Computed values

With ωB97X-D3(BJ), we obtain for the gas-phase oxidative addition Ru(CH3)Cp(CO) + HI → RuH(CH3)CpI(CO) a reaction entropy at 298 K and 1 bar of -165.8 J/(mol K) and a zero-point contribution to the reaction enthalpy of 18.4 kJ/mol. With ωB97X-D3(BJ), we obtain for the vapor-phase oxidative addition (OA) step RuCl4 + NH3 → RuH(NH2)Cl4 (remark: a ground state's spin is unsure; spin-contaminated; a species has a lower, rearranged form; a species is a high-lying triplet, not what would really form) a reaction entropy at 298 K and 1 bar of -132.2 J/(mol K) and a zero-point contribution to the reaction enthalpy of -1.8 kJ/mol. With ωB97X-D3(BJ), we obtain for the gas-phase oxidative addition WCp2 + HCl → WHCp2Cl a reaction entropy at 298 K and 1 bar of -170.6 J/(mol K) and a zero-point contribution to the reaction enthalpy of 18.0 kJ/mol. Calculations on the gas-phase reaction Ru(C2H5)Cp(CO) + Si(NH2)4 → RuH(NHSi(NH2)3)(C2H5)Cp(CO) (second reactant: a molecular model of an amino group; surface modeled: silicon nitride) with ωB97X-D3(BJ) (remark: a species has a lower, rearranged form) yield a reaction entropy at 298 K and 1 bar of -176.3 J/(mol K) and a zero-point contribution to the reaction enthalpy of 2.2 kJ/mol. With ωB97X-D3(BJ) (ωB97X-V for some structures), we obtain for the gas-phase oxidative addition Ru(C6H6) + SiH2Cl2 → Ru(SiH2Cl)(C6H6)Cl a reaction entropy at 298 K and 1 bar of -161.0 J/(mol K) and a zero-point contribution to the reaction enthalpy of 7.1 kJ/mol. Calculations on the gas-phase oxidative insertion of Rh(Me-amd)(CO) into HCl to form RhH(Me-amd)Cl(CO) (Me-amd: N,N'-dimethylacetamidinate) with ωB97X-D3(BJ) yield a reaction entropy at 298 K and 1 bar of -146.0 J/(mol K) and a zero-point contribution to the reaction enthalpy of 8.2 kJ/mol. Calculations on the protonolysis reaction PtCl2(CO)2(g) + N2H4(g) → Pt(NH2NH)Cl(CO)2(g) + HCl(g) with ωB97X-D3(BJ) yield a reaction entropy at 298 K and 1 bar of -14.7 J/(mol K) and a zero-point contribution to the reaction enthalpy of -11.4 kJ/mol. With ωB97X-D3(BJ), we obtain for the abstraction reaction ScCl3 + CH3 → ScCl2 + CH3Cl in the gas phase a reaction entropy at 298 K and 1 bar of -3.3 J/(mol K) and a zero-point contribution to the reaction enthalpy of 17.4 kJ/mol. With ωB97X-D3(BJ), we obtain for the gas-phase conversion of WOCl4 to WO(SiH3)Cl3 via silylation by SiH4 with release of HCl a reaction entropy at 298 K and 1 bar of 17.1 J/(mol K) and a zero-point contribution to the reaction enthalpy of -1.0 kJ/mol. Calculations on the gas-phase oxidative addition MoCp2 + SiH2Cl2 → MoH(SiHCl2)Cp2 with ωB97X-D3(BJ) yield a reaction entropy at 298 K and 1 bar of -198.6 J/(mol K) and a zero-point contribution to the reaction enthalpy of 13.4 kJ/mol. With ωB97X-D3(BJ), we obtain for the gas-phase abstraction Ru(EtCp)(dmpd) + CH3 → Ru(cyclo[C(CH2CH2)CHCHCHCH])(dmpd) + CH4 (dmpd: 2,4-dimethylpentadienyl) a reaction entropy at 298 K and 1 bar of -13.2 J/(mol K) and a zero-point contribution to the reaction enthalpy of 5.5 kJ/mol. Calculations on the gas-phase addition Ta((CH3)3CN)(N(CH3)2)3 + HI → Ta((CH3)3CNH)(N(CH3)2)3I with ωB97X-D3(BJ) yield a reaction entropy at 298 K and 1 bar of -154.2 J/(mol K) and a zero-point contribution to the reaction enthalpy of 22.0 kJ/mol. Calculations on the gas-phase reaction WF6 + Si(OCH3)(OSiH3)3 → W(OSi(OSiH3)3)F5 + CH3F (second reactant: a molecular model of a methoxy group; surface modeled: silica) with ωB97X-D3(BJ) yield a reaction entropy at 298 K and 1 bar of -20.6 J/(mol K) and a zero-point contribution to the reaction enthalpy of -1.2 kJ/mol. With ωB97X-D3(BJ), we obtain for the gas-phase silylation IrCp(CO)2 + SiH4 → Ir(SiH3)(CO)2 + CpH a reaction entropy at 298 K and 1 bar of 46.8 J/(mol K) and a zero-point contribution to the reaction enthalpy of 4.3 kJ/mol. Calculations on the gas-phase ligand-exchange reaction TiI4 + SiH(CH3)3 → TiHI3 + SiI(CH3)3 with ωB97X-D3(BJ) yield a reaction entropy at 298 K and 1 bar of 24.5 J/(mol K) and a zero-point contribution to the reaction enthalpy of -3.9 kJ/mol. With ωB97X-D3(BJ), we obtain for the gas-phase ligand exchange Al(CH3)2Cl + BH3 → AlH(CH3)Cl + BH2CH3 a reaction entropy at 298 K and 1 bar of 17.8 J/(mol K) and a zero-point contribution to the reaction enthalpy of 1.9 kJ/mol.